At the r2SCAN level, Cs2TiTeO6 in Fm-3m (remark: doubtful: two programs disagree under PBEsol) shows a refractive index at 589 nm of 3.030, a refractive index at 193 nm of 2.360 and an Im(ñ) at 193 nm of 0.870. According to mBEEF, B5N3As2 in Imm2 (remark: doubtful) has a refractive index at 589 nm of 2.771.